Compound, System, Theory, Remark, "Base-10 logarithm of the reactive sticking coefficient, 250 °C"
TiN(100) (clean surface), "reaction Hf(NMe2)4 → C8H23HfN4* + H* (by C-H scission, on the surface's metal atoms; Hf(NMe2)4 = tetrakis(dimethylamido)hafnium) at a full inhibitor layer of butanethiol (bound by BuSH → C4H9S* + ½ H2; 5.6 per nm²), lateral cell area 1.78 nm², under 10 Pa of gas", transition-state theory on optB88-vdW//r2SCAN+rVV10, "not checked against measurements; from a constrained structure, not a true saddle; the inhibitors move aside, over an unknown barrier; the reference layer relaxed to a lower form; with estimated vibrations", -58.0
bare W(110), "reaction Mo(CO)6 → Mo(CO)5* + CO* at a full inhibitor layer of butanal (bound by butanal → C4H7O* + ½ H2; 4.0 per nm²), less one molecule per cell,, 1.48 nm² cell, gas at 10 Pa", transition-state theory on rev-vdW-DF2//r2SCAN+rVV10, not checked against measurements; an upper limit; with estimated vibrations, 0.0